DFT results

compound	symmetry	theory	remark	net magnetic moment μ [μB per atom]
Au2UTe6	P4/nmm	r2SCAN+rVV10	-	0.0
tetragonal SmRu₂Al₂B	P4/mmm	DFT (r2SCAN)	4f moments left out	0.0
Y3AlSb4	Cmmm	r2SCAN+rVV10	-	0.0
CsSr4YAs4	C2/m	DFT (r2SCAN)	-	0.0
CuVO3	Im-3	r2SCAN+U	-	0.0
perovskite InCrO₃	-	DFT (r2SCAN)	-	0.0
tetragonal RbMnP	I4/mmm	r2SCAN+rVV10	-	0.0
trigonal Mg₆Mo₂O₉	P-31m	hybrid DFT (HSE06)	-	0.0
monoclinic Gd₂SnO₄	P2₁/c	r2SCAN+rVV10	-	0.0
orthorhombic PdRu₂O₅	Pmn2₁	DFT (r2SCAN)	-	0.0
hexagonal Co₂GaF₇	P6₃/mmc	r2SCAN+U	-	0.0
rhombohedral TiVO₃	R3c	hybrid DFT (HSE06)	-	0.0
trigonal Mg₇Sc₅Ti₆S₂₄	P-3m1	DFT (r2SCAN)	the magnetic order is undecided	0.0
orthorhombic FeCo₂Pt₃	Cmmm	DFT (r2SCAN)	-	1.4
monoclinic RuTaO₅	P2₁/c	r2SCAN+rVV10	-	0.0
Ir2Si3	C2/m	DFT (r2SCAN)	-	0.0
hexagonal BaZn₃O₄	P6₅22	DFT (r2SCAN)	-	0.0
AlCr2Te4	P-3m1	DFT (r2SCAN)	-	1.0
Mn2VS4	P-1	r2SCAN+rVV10	-	0.0
orthorhombic WO₃(N₂O₄)	Imm2	r2SCAN+rVV10	-	0.0
orthorhombic CrRuO₄	Cmmm	r2SCANh	-	0.0
cubic Zn₃CrN₄	P-43m	DFT (r2SCAN)	-	0.0
triclinic CuSnO₃	P-1	r2SCAN+rVV10	-	0.0
cubic NdPd₃H₄	Pm-3n	r2SCAN+rVV10	4f moments left out	0.0
monoclinic GaHf₃N₅	P2₁/m	DFT (r2SCAN)	-	0.0
orthorhombic VOsSi	Pnma	DFT (r2SCAN)	-	0.0
orthorhombic PdF₄	Fdd2	DFT (r2SCAN)	-	0.0
triclinic Lu₄O₅	P1	DFT (r2SCAN)	-	0.0
Ac4Ni4Hf3Sn4F8	P-3m1	hybrid DFT (HSE06)	-	0.0
tetragonal Cs₄Sb₂IBr₂Cl₉	I-4m2	DFT (r2SCAN)	-	0.0
orthorhombic GeTeS	I2₁2₁2₁	r2SCAN+rVV10	-	0.0
YRh2PdPt4Al4	I4/mmm	DFT (r2SCAN)	-	0.0